{"compound": "MoHCp2Cl adsorbed on Mo(110)", "method": "rev-vdW-DF2", "remark": "an adsorbate's ring lies on the surface, and has nearly left its metal; some starts fell apart, so it may be short-lived", "net atoms-in-molecules (AIM) charge of the adsorbate [e]": -2.55, "change in work function due to adsorption of one adsorbate per 1.75 nm² [eV]": -0.71, "highest-frequency harmonic mode of the adsorbate [cm⁻¹]": 3095}